Simulation summary

We ran r2SCAN meta-GGA on a-Cu₇₄Ti₂₆ (remark: a learned potential made the glass; some cells are partly ordered; this method failed its lab check) and found that its κ_tot at 600 K is 9.94 W/mK.

We ran r2SCAN meta-GGA on amorphous Ni66Hf28Si6 (remark: a learned potential made the glass; this method failed its lab check) and found that its κ_tot at 600 K is 9.72 W/mK.